| Compound | Symmetry | System | Method | Remark | Result |
|---|---|---|---|---|---|
| HfRuIrAl | F-43m | +1% uniaxial strain along [111] | GGA-PBEsol | - | strain energy per atom 1.310 meV atom⁻¹; axial stress under uniaxial loading (tensile positive) 2.928 GPa |
| YbMn2Sb2 | P-3m1 | - | r²SCAN | not the ground state | total magnetic moment per atom 1.91 μ_B/atom |
| CoSr2I6 | C2/m | - | rVV10 | - | modulus of rigidity (Hill average) 11.02 GPa; E_Hill 28.59 GPa; maximum site-projected spin moment 2.387 Bohr magnetons; Poisson's ratio νH in the Hill approximation 0.297 |
| CsTl2NbTe4 | I-42m | - | mBEEF | - | hole effective mass (harmonic mean over directions) 0.609 mₑ |
| CsNa2H3 | Immm | - | LMBJ | - | hole effective mass (harmonic mean over directions) 1.944 mₑ |
| Fr5CuO2Po | P4/mmm | +0.5% uniaxial strain along [110] | r²SCAN | without LO-TO splitting | maximum zone-center phonon frequency (no LO-TO splitting) 601 1/cm |
| La3Lu3Bi2O6 | Cm | - | HSE | - | heat of formation -2.85 eV atom⁻¹ |
| Na2MgSnBr6 | R3 | - | r²SCAN | without LO-TO splitting | maximum zone-center phonon frequency (no LO-TO splitting) 208 1/cm |
| V4GaSi | P4/mmm | - | SevenNet-l3i5 (machine-learned potential) | - | heat of formation -0.30 eV atom⁻¹ |
| PtTeCl2 | P-1 | - | r²SCAN+rVV10 | - | me* 0.57 mₑ |
| zinc metatitanate (ZnTiO3) | Pnma | - | GGA-PBEsol | - | V/N 9.8 A^3/atom |
| Ti3Pd3GeSi2 | P-62m | - | optB86b-vdW | - | heat of formation -0.76 eV atom⁻¹ |
| Pt4GaSi | P4/mmm | - | GGA-PBEsol | - | V/N 15.7 A^3/atom |
| RbLiGeF6 | P312 | +2.4% shear strain between [0001] and [1-100] | DD-RSH-CAM | - | theoretical direct band gap 14.04 eV |
| Hf2AuB2 | Cmmm | - | GGA-PBEsol | without LO-TO splitting | maximum zone-center phonon frequency (no LO-TO splitting) 882 1/cm |
| HfZrSnC | P6_3mc | - | r²SCAN | - | V/N 17.7 A^3/atom |
| 2H-tungsten disulfide | - | +1% biaxial strain in the (0001) plane | PET-OMAD-S+D3(BJ) (machine-learned potential) | - | strain energy per atom 3.288 meV atom⁻¹; average in-plane stress (tensile positive) 3.132 GPa |
| LaAg3In2 | Cmmm | - | optB88-vdW | - | V/N 23.3 A^3/atom |
| RbK3Zn2As2H2 | Pm | -3.6% uniaxial strain along [001] | SevenNet-l3i5+D3(BJ) (machine-learned potential) | - | V/N 24.8 A^3/atom |
| TiPtAuLi | I-4m2 | - | PET-MAD-S 1.6 (machine-learned potential) | - | C44 38.63 GPa; Poisson's ratio νH in the Hill approximation 0.424; aggregate compressional wave velocity VP 3.546 km/s; vt (polycrystal) 1.290 km/s; Debye temperature ΘD from the average sound velocity 176.0 K |
| 1T-silicon ditelluride | - | +1% uniaxial strain along [11-20] | HISS+SOC | doubtful | density of states within about 0.2 eV of the Fermi energy 0.263 states/eV per atom |
| PtPd2In | P4/mmm | - | GGA-PBEsol | - | Debye temperature ΘD from the average sound velocity 274.6 K |
| Cs2Sr2PBi | P4mm | -1.5% biaxial strain in the (100) plane | r²SCAN | - | c 8.526 Å; crystal density 4.321 g/cm^3; mean NN distance 3.331 Å; shortest Cs–neighbor distance in the first coordination shell 3.681 Å; first-shell Cs bond distance (max.) 4.788 Å; lattice strain Δd/d0 of the (100) planes 0.759 % |
| RbLi2P | R-3m | - | GGA-PBEsol | - | C13 0.30 GPa; C33 39.96 GPa; C44 5.61 GPa; Poisson's ratio νH in the Hill approximation 0.221 |